Calculated properties

When the (010) facet of ordered Hg$_{0.5}$Zn$_{0.5}$S [Pna2$_{1}$] (slab thickness = 11.9 Å) is calculated with DFT-PBEsol, the computed direct band gap is 1.349 eV.